Computed values

formula & system & theory & remark & saddle-point energy relative to the isolated reactants [eV] & activation barrier from the adsorbed state [eV] \\
\hline
rutile SnO2(110) terminated by 4.7 terminal and 4.7 bridging OH groups per nm² & reaction O-[C3H9Si]* + Hf(NMe2)4 → O-Hf(NMe2)3* + [C3H9Si]NMe2 (Hf(NMe2)4 = tetrakis(dimethylamido)hafnium) at a full inhibitor layer of (dimethylamino)trimethylsilane (bound by SiMe3(NMe2) + H* → SiC3H9* + C2H7N; 2.3 per nm²), less one molecule per cell,, lateral cell area: 1.29 nm² & r²SCAN+rVV10 & not checked against measurements; from a constrained structure, not a true saddle; other bonds change too; sensitive to the slab's thickness & 1.83 & 2.92 \\